At the PBEsol level, HfO2: polar orthorhombic HfO2 with 2 Si added, and 2 Hf and 1 O removed, in charge state +2, structure 928e16 shows an energy from the start of 0.06 eV.

At the PBEsol level, Si: silicon with 1 P and 2 Sb added, and 4 Si removed, in charge state +2, structure 297db5 shows an energy from the start of 0.01 eV.

At the r2SCAN level, SiC: 4H-SiC with 1 B, 2 C and 1 N added, and 1 Si removed, in charge state +1, structure 069fa0 shows an energy from the start of -3.82 eV.

According to r2SCAN, In2O3: In2O3 with 1 N and 2 H added, in charge state −1, structure 8e8e2e has an energy from the start of -3.09 eV.

At the PBEsol level, GaN: GaN with 1 C and 1 O added, and 1 N removed, in charge state +2, structure 13cebb shows an energy from the start of 2.03 eV.

At the PBEsol level, SiO2: α-quartz with 1 F, 1 N and 3 H added, in charge state −1, structure 873466 shows an energy from the start of -1.04 eV.

According to PBEsol, Al2O3: α-Al2O3 with 1 C, 1 Mg and 2 H added, and 2 Al removed, in charge state +2, structure e4a718 has an energy from the start of -0.21 eV.